With r²SCAN, we obtain for Mg$_2$Co$_5$B$_4$ in Fmmm, no. 69 a volume per atom of 10.2 A^3/atom.

With r²SCAN, we obtain for Co4Ir3 in P-1 an average Bader charge of Co of 0.43 e and an average Bader charge of Ir of -0.57 e.